Calculated properties

With PBEsol, we obtain for Mn1 O4 V1 [Cmcm, orthorhombic] a magnetic moment per atom of 0.36 μB per atom. With r2SCAN+rVV10, we obtain for a neutral Ge interstitial (Geᵢ) in Ge1 Si1 Th2 [Pmc2₁, orthorhombic] (supercell of 32 atoms) an electronic density of states near the Fermi level (within about 0.4 eV) of 0.595 states/eV per atom. With r2SCAN+rVV10, we obtain for Hg replacing In (HgIn) (4-fold site) in In7 Pt3 [Im3̄m, cubic] (7.14% Hg doping) an electronic density of states near the Fermi level (within about 0.4 eV) of 0.288 states/eV per atom. With r2SCAN+rVV10, we obtain for Ge1 Si5 [P3m1, trigonal] a mean atomic volume of 20.4 Å³/atom. With r²SCAN, we obtain for a (112̄0) slab of As1 Cd1 Cl1 Mg1 [P3m1, trigonal] (6.6 Å thick) a computed E_gap of 0.99 eV. Calculations on Ga3ScAl2N6 [P31m] with HSE06 yield a computed largest energy gap near the Fermi level of 3.892 eV and a computed E_LUMO − E_HOMO of 3.892 eV. Calculations on MgCd2ZnS4 [P3m1] with PBEsol yield a softest optical mode frequency at q = 0 (negative if unstable) of 34.88 cm-1. Calculations on a neutral S vacancy (next to 2 Ge and 1 Sn) in SnGeSSe [Pm] (32-atom cell) with r2SCAN+rVV10 yield a mean outward displacement of first-shell atoms from the defect site of -0.050 Å and a maximum host-atom displacement of 0.748 Å.